Simulation summary

DFT (r2SCAN) predicts that an O atom (bonded to 1 Ga and 2 Zn; 3.64 Å from the defect) at interstitial H (charge +1; as a hydroxyl; nearest metals In at 2.5 Å, Ga at 2.5 Å, Zn at 2.5 Å, In at 2.5 Å and In at 3.0 Å) in amorphous InGaZnO4 (remark: not checked against measurements; a learned potential made the glass; without the cell's charged background, about 0.2 eV higher per unit of positive charge; with the core hole its sign may differ) has an initial-state O 1s core-level shift (CLS) from the mean O binding energy in the defect-free film of 0.48 eV and an initial-state O 1s core-level binding energy shift relative to the same atom in the defect-free structure of 0.12 eV.